DFT results

Na2ScInSi4O12 (C2, #5) by r2SCAN → size of the In NMR quadrupolar coupling CQ 37.4 MHz, highest NQR transition frequency for In 6.07 MHz
RbLaPdO3 (C2/m) by r2SCAN → size of the La NMR quadrupolar coupling CQ 29.2 MHz, highest NQR transition frequency for La 5.82 MHz
Pd3Au3In (R-3m, #166) by r2SCAN → size of the In NMR quadrupolar coupling CQ 337 MHz, highest NQR transition frequency for In 56.2 MHz
Pd7Cu2Zn2 (C2/m, #12) by r2SCAN → size of the Zn NMR quadrupolar coupling CQ 4.64 MHz, highest NQR transition frequency for Zn 1.33 MHz
C24H12F8I2N6O2 (P-1, #2) by r2SCAN+rVV10 → size of the I NMR quadrupolar coupling CQ 2217 MHz, highest NQR transition frequency for I 663 MHz
TiTaSe4 (P2/m, #10) by r2SCAN+rVV10 → size of the Ta NMR quadrupolar coupling CQ 1181 MHz, highest NQR transition frequency for Ta 251 MHz
LaMn2C2 (I4/mmm, #139) by r2SCAN → size of the Mn NMR quadrupolar coupling CQ 39.9 MHz, highest NQR transition frequency for Mn 12.0 MHz, carbon electric field gradient (Vzz) 0.74 ×10²¹ V/m², electric field gradient asymmetry η at the carbon nucleus 0.00
ScPdCu (I4mm, #107) by r2SCAN → size of the Pd NMR quadrupolar coupling CQ 65.9 MHz, highest NQR transition frequency for Pd 19.8 MHz, copper electric field gradient (Vzz) -1.74 ×10²¹ V/m², electric field gradient asymmetry η at the copper nucleus 0.00, size of the Cu NMR quadrupolar coupling CQ 9.25 MHz, highest NQR transition frequency for Cu 4.62 MHz